Calculations on a surface Cu atom (bonded to O, and to C of the adsorbate; 0.5 Å below the adsorbate-free surface's top heavy atom) beside intact adsorbed Mo(CO)6 on clean (111) surface of Cu₂O (coverage 0.81 per nm²) with r2SCAN ΔSCF on r2SCAN+rVV10 geometries (remark: its lab check passed, but had no case like this; another termination may be more stable; the surface is metastable, as it has a lower form; partly dissociated, with a bond stretched by over 18%; includes a rearrangement of the slab; a bond of the surface opens; less sure for a transition metal in a compound) yield an initial-state part of the Cu 2p3/2 shift (relative to the substrate's own line) of 0.83 eV.